Computed values

| crystal | space group | system | theory | result |
|---|---|---|---|---|
| Hg1 Pb2 S5 Sn2 | Cm, monoclinic | 38% unlike-species pairs, Cm ordering | GGA-PBEsol | ΔEf -0.42 eV per atom |
| Co1 Fe6 Ni5 | P2/m, monoclinic | - | PET-OMat-S (machine-learned potential) | ΔEf -0.04 eV per atom |
| As1 F1 O1 | Pnma, orthorhombic | - | SevenNet-0+D3(BJ) (machine-learned potential) | ΔEf -1.59 eV per atom |
| Ge4 N8 Si1 Sn1 | I-4, tetragonal | - | PET-OMat-S (machine-learned potential) | elastic stiffness coefficient c44 114.4 GPa; Poisson's ratio (Hill) 0.293; HV (empirical estimate) 12.88 GPa; longitudinal wave velocity of the polycrystalline aggregate 7.318 km s⁻¹; polycrystalline transverse sound velocity 3.957 km s⁻¹; Debye temperature from elastic wave velocities 574.9 K |